Calculated properties

When the reaction O-WCl5* + NH3 → O-WCl4(NH2)* + HCl (co-reactant's ligand exchange; following O-H* + WCl6 → O-WCl5* + HCl; the grafted W is bonded to one O of the surface) on α-cristobalite SiO2(101) with 4.9 single silanols per nm² (1.63 nm² cell) is calculated with transition-state theory on HSE06-D3(BJ)//r2SCAN+rVV10 (remark: r2SCAN+rVV10 missed its lab check on barriers), the decadic logarithm of the rate of passage over the barrier (s⁻¹ per empty site) starting from gas at 1 Torr and 100 °C is -4.0, the decadic logarithm of the rate of passage over the barrier (s⁻¹ per empty site) starting from gas at 1 Torr and 200 °C is -2.6, the decadic logarithm of the rate of passage over the barrier (s⁻¹ per empty site) starting from gas at 1 Torr and 300 °C is -1.6, the decadic logarithm of the rate of passage over the barrier (s⁻¹ per empty site) starting from gas at 1 Torr and 400 °C is -0.9, the common logarithm of the rate coefficient in s⁻¹ for reaction from the adsorbed state at T = 100 °C is -2.5 and the common logarithm of the rate coefficient in s⁻¹ for reaction from the adsorbed state at T = 200 °C is 0.7.

When the etch step Cl2(g) → Cl (on a further Ge) + Cl (on a further Ge), with the surface's Ge-Ge and Ge-Ge parted, and Ge-F formed (the first reaction of Cl2 near the Ge-Ge back bond of (*Ge)GeF3; once the site has reacted with 2 F2) on Ge(111) with one F bonded to every outermost Ge atom (A = 1.25 nm² per surface cell) is calculated with transition-state theory on RPBE//r2SCAN+rVV10 (remark: r2SCAN+rVV10 missed its lab check on barriers; an adsorbed atom starts beneath the surface; another bond may react more easily), the log10 of the rate in s⁻¹ at which a free site reacts over the barrier with the gas at 1 Torr, 25 °C is -22.4, the log10 of the rate in s⁻¹ at which a free site reacts over the barrier with the gas at 1 Torr, 250 °C is -11.8 and the log10 of the rate in s⁻¹ at which a free site reacts over the barrier with the gas at 1 Torr, 600 °C is -5.9.

When the etch step CF4(g) → CF3 (on 1 O) + F (on 1 W) (CF4 breaking its C-F bond) on bare monoclinic WO3(001) (1.08 nm² cell) is calculated with transition-state theory on ωB97M-V//r2SCAN+rVV10 (remark: not checked against measurements; a lower path may exist), the log10 of the rate in s⁻¹ at which a free site reacts over the barrier with the gas at 1 Torr, 25 °C is -38.2, the log10 of the rate in s⁻¹ at which a free site reacts over the barrier with the gas at 1 Torr, 250 °C is -21.0, the log10 of the rate in s⁻¹ at which a free site reacts over the barrier with the gas at 1 Torr, 600 °C is -11.7, the log10 of the unimolecular rate constant in s⁻¹ at 25 °C, adsorbed state to transition state is -33.2, the log10 of the unimolecular rate constant in s⁻¹ at 250 °C, adsorbed state to transition state is -13.8 and the log10 of the unimolecular rate constant in s⁻¹ at 600 °C, adsorbed state to transition state is -3.5.

We ran transition-state theory on RPBE//r2SCAN+rVV10 on the ligand transfer O* + SF4 → O-SF3* + F*, which hands F to a top Ni atom (originally bonded to 5 O) on pristine NiO(100) surface (A = 1.38 nm² per surface cell) (remark: not checked against measurements; a lower path may exist) and found that its log10 of the rate in s⁻¹ at which a free site reacts over the barrier with the gas at 1 Torr, 150 °C is -7.2, its log10 of the rate in s⁻¹ at which a free site reacts over the barrier with the gas at 1 Torr, 250 °C is -5.7 and its log10 of the rate in s⁻¹ at which a free site reacts over the barrier with the gas at 1 Torr, 350 °C is -4.7.

We ran transition-state theory on rev-vdW-DF2//r2SCAN+rVV10 on the reaction CCl4(g) → CCl3* + Cl* (dissociative adsorption; CCl3 goes to the As atom and Cl to the Ga atom) at two bonded surface atoms (bare Ga and bare As) on clean GaAs(111)A-(2×2) surface (lateral cell area of 1.66 nm²) (remark: r2SCAN+rVV10 missed its lab check on barriers) and found that its decadic logarithm of the rate per available site in 1/s, from the gas phase over the barrier, at 1 Torr and 400 °C is 2.2, its decadic logarithm of the rate per available site in 1/s, from the gas phase over the barrier, at 1 Torr and 550 °C is 2.3, its decadic logarithm of the rate per available site in 1/s, from the gas phase over the barrier, at 1 Torr and 700 °C is 2.4, its log10 of the rate coefficient in s⁻¹ for crossing the barrier out of the adsorbed state at 400 °C is 10.5, its log10 of the rate coefficient in s⁻¹ for crossing the barrier out of the adsorbed state at 550 °C is 10.9 and its log10 of the rate coefficient in s⁻¹ for crossing the barrier out of the adsorbed state at 700 °C is 11.2.

We ran transition-state theory on HSE06-D3(BJ)//r2SCAN+rVV10 on the etch step (*N)2SiF2 + HF(g) → (*N)SiF3 + *NH (HF breaking the Si-N back bond; once the site has reacted with 1 HF) on a-Si3N4 surface at coverages of 4.3 nm⁻² for NH2 and 4.3 nm⁻² for NH (reacting Si: initial d(Si-F) = 1.59, 1.60 Å, d(Si-N) = 1.72, 1.73 Å, 1.72 Å bond broken, 1.16 nm² supercell) (remark: r2SCAN+rVV10 missed its lab check on barriers; its edge-sharing tetrahedra may be unusually reactive; one patch of a glass that a learned potential made; one site of one small amorphous model; the surface is metastable, as it has a lower form) and found that its log base 10 of the number of barrier crossings per second per open site from the gas at 250 °C and 1 Torr is -4.0, its log base 10 of the number of barrier crossings per second per open site from the gas at 600 °C and 1 Torr is -1.4, its common logarithm of the rate coefficient in s⁻¹ for crossing the barrier from the adsorbed state at 25 °C is -11.0, its common logarithm of the rate coefficient in s⁻¹ for crossing the barrier from the adsorbed state at 250 °C is -0.9 and its common logarithm of the rate coefficient in s⁻¹ for crossing the barrier from the adsorbed state at 600 °C is 4.5.

When the reaction H2O → OH* + H* (dissociative adsorption) on W(110) with a half-monolayer (2×1) array of O adatoms in 3-fold hollow positions (lateral cell area of 1.13 nm²) is calculated with transition-state theory on rev-vdW-DF2//r2SCAN+rVV10 (remark: r2SCAN+rVV10 missed its lab check on barriers), the decadic logarithm of the rate per available site in 1/s, from the gas phase over the barrier, at 1 Torr and 300 °C is 4.9, the decadic logarithm of the rate per available site in 1/s, from the gas phase over the barrier, at 1 Torr and 400 °C is 4.5, the log10 of the rate coefficient in s⁻¹ for crossing the barrier out of the adsorbed state at 100 °C is 9.1, the log10 of the rate coefficient in s⁻¹ for crossing the barrier out of the adsorbed state at 200 °C is 9.8, the log10 of the rate coefficient in s⁻¹ for crossing the barrier out of the adsorbed state at 300 °C is 10.3 and the log10 of the rate coefficient in s⁻¹ for crossing the barrier out of the adsorbed state at 400 °C is 10.6.

When the reaction CBr4(g) → CBr3* + Br* (dissociative adsorption; CBr3 goes to the P atom and Br to the In atom) at two top atoms that face each other across a trough (bare In and bare P) on bare InP(110) (lateral cell area of 1.47 nm²) is calculated with transition-state theory on HSE06-D3(BJ)//r2SCAN+rVV10 (remark: r2SCAN+rVV10 missed its lab check on barriers; this method's largest rise lies between other states), the decadic logarithm of the rate per available site in 1/s, from the gas phase over the barrier, at 1 Torr and 400 °C is 3.8, the decadic logarithm of the rate per available site in 1/s, from the gas phase over the barrier, at 1 Torr and 550 °C is 3.6, the decadic logarithm of the rate per available site in 1/s, from the gas phase over the barrier, at 1 Torr and 700 °C is 3.5, the log10 of the rate coefficient in s⁻¹ for crossing the barrier out of the adsorbed state at 400 °C is 9.3, the log10 of the rate coefficient in s⁻¹ for crossing the barrier out of the adsorbed state at 550 °C is 10.1 and the log10 of the rate coefficient in s⁻¹ for crossing the barrier out of the adsorbed state at 700 °C is 10.7.

When the ligand transfer F* + SiBr4 → Br* + SiFBr3, which hands Br to a top In atom (originally bonded to 6 F) on InF3(01-12) (A = 1.17 nm² per surface cell) is calculated with transition-state theory on RPBE//r2SCAN+rVV10 (remark: r2SCAN+rVV10 missed its lab check on barriers), the log10 of the rate in s⁻¹ at which a free site reacts over the barrier with the gas at 1 Torr, 150 °C is -11.4, the log10 of the rate in s⁻¹ at which a free site reacts over the barrier with the gas at 1 Torr, 250 °C is -9.1 and the log10 of the rate in s⁻¹ at which a free site reacts over the barrier with the gas at 1 Torr, 350 °C is -7.5.

When the reaction SiH2Cl2(g) → SiHCl2* + H* (dissociative adsorption; SiHCl2 goes to the Sn atom and H to the Ge atom) at the two atoms of one dimer (bare Ge and bare Sn) on otherwise H-covered Ge(001)-2×1 (2.56 nm² cell) is calculated with transition-state theory on r2SCAN+rVV10 (remark: this method missed its lab check on barriers; one fragment hasn't reached its own site; the saddle may be that of another motion), the decadic logarithm of the rate per available site in 1/s, from the gas phase over the barrier, at 1 Torr and 300 °C is 0.9, the decadic logarithm of the rate per available site in 1/s, from the gas phase over the barrier, at 1 Torr and 400 °C is 1.0, the decadic logarithm of the rate per available site in 1/s, from the gas phase over the barrier, at 1 Torr and 500 °C is 1.1, the decadic logarithm of the kinetic constant in 1/s for an intermediate crossing the barrier at 300 °C is 8.2, the decadic logarithm of the kinetic constant in 1/s for an intermediate crossing the barrier at 400 °C is 8.9 and the decadic logarithm of the kinetic constant in 1/s for an intermediate crossing the barrier at 500 °C is 9.4.

We ran transition-state theory on HSE06-D3(BJ)//r2SCAN+rVV10 on the reaction O-ZnMe* + H2O → O-Zn(OH)* + CH4 (co-reactant's ligand exchange; following O-H* + ZnMe2 → O-ZnMe* + CH4; the grafted Zn is bonded to one O and two OH of the surface) on hydroxyl-covered β-Ga2O3(010) surface bearing 5.8 terminal and 5.8 bridging OH groups nm⁻² (lateral cell area of 1.37 nm²) (remark: r2SCAN+rVV10 missed its lab check on barriers) and found that its decadic logarithm of the rate per available site in 1/s, from the gas phase over the barrier, at 1 Torr and 100 °C is -3.9, its decadic logarithm of the rate per available site in 1/s, from the gas phase over the barrier, at 1 Torr and 200 °C is -2.8, its decadic logarithm of the rate per available site in 1/s, from the gas phase over the barrier, at 1 Torr and 300 °C is -2.1, its decadic logarithm of the rate per available site in 1/s, from the gas phase over the barrier, at 1 Torr and 400 °C is -1.6, its log10 of the rate coefficient in s⁻¹ for crossing the barrier out of the adsorbed state at 100 °C is -1.7 and its log10 of the rate coefficient in s⁻¹ for crossing the barrier out of the adsorbed state at 200 °C is 1.3.

We ran transition-state theory on rev-vdW-DF2//r2SCAN+rVV10 on the etch step (*Si)3SiBr + NH3(g) → (*Si)3Si(NH2) + HBr(g) (NH3 replacing Br) on bromine-terminated silicon (111) with one Si-Br bond per top-layer atom (1.15 nm² slab model) (remark: r2SCAN+rVV10 missed its lab check on barriers) and found that its log base 10 of the number of barrier crossings per second per open site from the gas at 25 °C and 1 Torr is -21.7, its log base 10 of the number of barrier crossings per second per open site from the gas at 250 °C and 1 Torr is -11.9, its log base 10 of the number of barrier crossings per second per open site from the gas at 600 °C and 1 Torr is -6.6 and its common logarithm of the rate coefficient in s⁻¹ for crossing the barrier from the adsorbed state at 25 °C is -15.3.

When the reaction O-Ta(NtBu)(NEt2)2* + H2O → O-Ta(NtBu)(NEt2)(OH)* + HNEt2 (co-reactant's ligand exchange; following O-H* + Ta(NtBu)(NEt2)3 → O-Ta(NtBu)(NEt2)2* + HNEt2; the grafted Ta is bonded to two O of the surface) on monoclinic HfO2(-111) with hydroxyl coverages of 2.3 OH/nm² (terminal) and 2.3 OH/nm² (bridging) (lateral cell area of 1.31 nm²) is calculated with transition-state theory on RPBE//r2SCAN+rVV10 (remark: r2SCAN+rVV10 missed its lab check on barriers; a higher saddle may lie on the way; the barrier may be largely the molecule's release from another site), the decadic logarithm of the rate per available site in 1/s, from the gas phase over the barrier, at 1 Torr and 200 °C is -0.9, the decadic logarithm of the rate per available site in 1/s, from the gas phase over the barrier, at 1 Torr and 300 °C is -0.5, the decadic logarithm of the rate per available site in 1/s, from the gas phase over the barrier, at 1 Torr and 400 °C is -0.1, the log10 of the rate coefficient in s⁻¹ for crossing the barrier out of the adsorbed state at 100 °C is 4.1, the log10 of the rate coefficient in s⁻¹ for crossing the barrier out of the adsorbed state at 200 °C is 5.9 and the log10 of the rate coefficient in s⁻¹ for crossing the barrier out of the adsorbed state at 300 °C is 7.1.

When the reaction O-H* + GaMe3 → O-GaMe2* + CH4 (first ligand exchange) on wurtzite ZnO(10-10) surface, hydroxylated to 3.0 terminal OH nm⁻² and 3.0 bridging OH nm⁻², with 3.0 H2O nm⁻² (lateral cell area of 1.34 nm²) is calculated with transition-state theory on ωB97M-V//r2SCAN+rVV10 (remark: r2SCAN+rVV10 missed its lab check on barriers), the decadic logarithm of the rate per available site in 1/s, from the gas phase over the barrier, at 1 Torr and 100 °C is 2.5, the decadic logarithm of the rate per available site in 1/s, from the gas phase over the barrier, at 1 Torr and 200 °C is 2.0, the decadic logarithm of the rate per available site in 1/s, from the gas phase over the barrier, at 1 Torr and 300 °C is 1.7, the decadic logarithm of the rate per available site in 1/s, from the gas phase over the barrier, at 1 Torr and 400 °C is 1.5, the log10 of the rate coefficient in s⁻¹ for crossing the barrier out of the adsorbed state at 100 °C is 2.6 and the log10 of the rate coefficient in s⁻¹ for crossing the barrier out of the adsorbed state at 200 °C is 4.8.

When the reaction NH3(g) → NH2* + H* (dissociative adsorption; NH2 goes to the In rest atom and H to the In adatom) at an adatom and the nearest rest atom (bare In and bare In) on clean InN(0001) 2x2, In adatom model (lateral cell area of 1.30 nm²) is calculated with transition-state theory on HSE06-D3(BJ)//r2SCAN+rVV10 (remark: r2SCAN+rVV10 missed its lab check on barriers; the path was followed in a higher electronic state), the decadic logarithm of the rate per available site in 1/s, from the gas phase over the barrier, at 1 Torr and 550 °C is 2.0, the decadic logarithm of the rate per available site in 1/s, from the gas phase over the barrier, at 1 Torr and 700 °C is 2.1, the log10 of the rate coefficient in s⁻¹ for crossing the barrier out of the adsorbed state at 400 °C is 1.6, the log10 of the rate coefficient in s⁻¹ for crossing the barrier out of the adsorbed state at 550 °C is 3.6 and the log10 of the rate coefficient in s⁻¹ for crossing the barrier out of the adsorbed state at 700 °C is 4.9.

When the etch step *AlF2 + HCl(g) → *AlF2-Cl + H (on 1 O) (HCl splitting its H-Cl bond) on alpha-Al2O3(0001) bearing 5.1 terminal F/nm² and 5.1 bridging F/nm² after fluorination (1.37 nm² slab model) is calculated with transition-state theory on rev-vdW-DF2//r2SCAN+rVV10 (remark: not checked against measurements), the log base 10 of the number of barrier crossings per second per open site from the gas at 25 °C and 1 Torr is -2.2, the log base 10 of the number of barrier crossings per second per open site from the gas at 250 °C and 1 Torr is -0.2, the log base 10 of the number of barrier crossings per second per open site from the gas at 600 °C and 1 Torr is 1.0, the common logarithm of the rate coefficient in s⁻¹ for crossing the barrier from the adsorbed state at 25 °C is 2.3, the common logarithm of the rate coefficient in s⁻¹ for crossing the barrier from the adsorbed state at 250 °C is 6.7 and the common logarithm of the rate coefficient in s⁻¹ for crossing the barrier from the adsorbed state at 600 °C is 9.1.

We ran transition-state theory on RPBE//r2SCAN+rVV10 on the etch step (*Ge)2(*SiH)Ge• + SF6(g) → (*Ge)2(*SiH)GeF + SF5(g) (the dangling bond taking F from SF6) on Si0.5Ge0.5(100)-(2×1), with one H on each dimer atom (1.22 nm² cell) (remark: r2SCAN+rVV10 missed its lab check on barriers; one random arrangement of the alloy; semilocal DFT tends to lower or remove radicals' barriers) and found that its log base 10 of the number of barrier crossings per second per open site from the gas at 25 °C and 1 Torr is 0.5, its log base 10 of the number of barrier crossings per second per open site from the gas at 250 °C and 1 Torr is 1.9 and its log base 10 of the number of barrier crossings per second per open site from the gas at 600 °C and 1 Torr is 2.9.

We ran transition-state theory on rev-vdW-DF2//r2SCAN+rVV10 on the etch step Cl2(g) → Cl (held as an anion, near the surface but with no covalent bond to it) + Cl (on 1 Se) (Cl2 breaking its Cl-Cl bond) on monolayer WSe2 (1.51 nm² cell) (remark: not checked against measurements) and found that its log base 10 of the number of barrier crossings per second per open site from the gas at 25 °C and 1 Torr is -9.3, its log base 10 of the number of barrier crossings per second per open site from the gas at 250 °C and 1 Torr is -4.1, its log base 10 of the number of barrier crossings per second per open site from the gas at 600 °C and 1 Torr is -1.2, its common logarithm of the rate coefficient in s⁻¹ for crossing the barrier from the adsorbed state at 25 °C is -4.4, its common logarithm of the rate coefficient in s⁻¹ for crossing the barrier from the adsorbed state at 250 °C is 2.8 and its common logarithm of the rate coefficient in s⁻¹ for crossing the barrier from the adsorbed state at 600 °C is 6.6.

When the etch step COF2(g) → COF (on 1 S) + F (on 1 Zn) (COF2 breaking its C-F bond) on zb-ZnS(110), bare (A = 1.22 nm² per surface cell) is calculated with transition-state theory on rev-vdW-DF2//r2SCAN+rVV10 (remark: not checked against measurements; a lower path may exist), the log10 of the rate in s⁻¹ at which a free site reacts over the barrier with the gas at 1 Torr, 25 °C is -8.0, the log10 of the rate in s⁻¹ at which a free site reacts over the barrier with the gas at 1 Torr, 250 °C is -4.2, the log10 of the rate in s⁻¹ at which a free site reacts over the barrier with the gas at 1 Torr, 600 °C is -1.9, the log10 of the unimolecular rate constant in s⁻¹ at 25 °C, adsorbed state to transition state is -2.9, the log10 of the unimolecular rate constant in s⁻¹ at 250 °C, adsorbed state to transition state is 3.4 and the log10 of the unimolecular rate constant in s⁻¹ at 600 °C, adsorbed state to transition state is 6.8.

When the reaction O-ZnEt* + H2O → O-Zn(OH)* + C2H6 (co-reactant's ligand exchange; following O-H* + ZnEt2 → O-ZnEt* + C2H6; the grafted Zn is bonded to one O and one OH of the surface) on hydroxylated rutile SnO2(110) with 4.7 on-top OH and 4.7 bridging OH per square nanometre (lateral cell area of 1.29 nm²) is calculated with transition-state theory on RPBE//r2SCAN+rVV10 (remark: r2SCAN+rVV10 missed its lab check on barriers; a lower path may exist; sensitive to the slab's thickness), the decadic logarithm of the rate per available site in 1/s, from the gas phase over the barrier, at 1 Torr and 100 °C is -9.5, the decadic logarithm of the rate per available site in 1/s, from the gas phase over the barrier, at 1 Torr and 200 °C is -7.3, the decadic logarithm of the rate per available site in 1/s, from the gas phase over the barrier, at 1 Torr and 300 °C is -5.8, the decadic logarithm of the rate per available site in 1/s, from the gas phase over the barrier, at 1 Torr and 400 °C is -4.8, the log10 of the rate coefficient in s⁻¹ for crossing the barrier out of the adsorbed state at 100 °C is -1.1 and the log10 of the rate coefficient in s⁻¹ for crossing the barrier out of the adsorbed state at 200 °C is 1.8.

We ran transition-state theory on rev-vdW-DF2//r2SCAN+rVV10 on the ligand transfer Cl* + HCOOH → HCOO* + HCl, which hands HCOO to a top Cu atom (originally bonded to 3 Cl) on CuCl(110) (A = 1.60 nm² per surface cell) (remark: r2SCAN+rVV10 missed its lab check on barriers; a lower path may exist; the whole slab distorted, so it may not be the real surface) and found that its log10 of the rate in s⁻¹ at which a free site reacts over the barrier with the gas at 1 Torr, 150 °C is -6.4, its log10 of the rate in s⁻¹ at which a free site reacts over the barrier with the gas at 1 Torr, 250 °C is -5.0, its log10 of the rate in s⁻¹ at which a free site reacts over the barrier with the gas at 1 Torr, 350 °C is -4.0, its log10 of the unimolecular rate constant in s⁻¹ at 150 °C, adsorbed state to transition state is -0.7, its log10 of the unimolecular rate constant in s⁻¹ at 250 °C, adsorbed state to transition state is 1.7 and its log10 of the unimolecular rate constant in s⁻¹ at 350 °C, adsorbed state to transition state is 3.4.

We ran transition-state theory on ωB97M-V//r2SCAN+rVV10 on the etch step *NH + HF(g) → F (on 1 Al) + *NH-H (HF splitting its H-F bond) on OH/H-terminated AlN(10-10) (OH on every top Al, H on every top N) (A = 0.93 nm² per surface cell) (remark: not checked against measurements; the surface is metastable, as it has a lower form) and found that its log10 of the rate in s⁻¹ at which a free site reacts over the barrier with the gas at 1 Torr, 250 °C is -9.5, its log10 of the rate in s⁻¹ at which a free site reacts over the barrier with the gas at 1 Torr, 600 °C is -4.9, its log10 of the unimolecular rate constant in s⁻¹ at 25 °C, adsorbed state to transition state is -18.8, its log10 of the unimolecular rate constant in s⁻¹ at 250 °C, adsorbed state to transition state is -5.5 and its log10 of the unimolecular rate constant in s⁻¹ at 600 °C, adsorbed state to transition state is 1.5.

When the etch step (*C)3Si• + CH2F2(g) → (*C)3SiF + CH2F(g) (the dangling bond taking F from CH2F2) on 4H-SiC(0001) surface with each topmost Si atom terminated by one H atom (0.98 nm² slab model) is calculated with transition-state theory on HSE06-D3(BJ)//r2SCAN+rVV10 with a CCSD(T) cluster correction (remark: this method missed its lab check on barriers; on the hexagonally stacked one of this polytype's two terraces; semilocal DFT tends to lower or remove radicals' barriers), the log base 10 of the number of barrier crossings per second per open site from the gas at 25 °C and 1 Torr is -14.8, the log base 10 of the number of barrier crossings per second per open site from the gas at 250 °C and 1 Torr is -7.1, the log base 10 of the number of barrier crossings per second per open site from the gas at 600 °C and 1 Torr is -2.8 and the common logarithm of the rate coefficient in s⁻¹ for crossing the barrier from the adsorbed state at 25 °C is -6.6.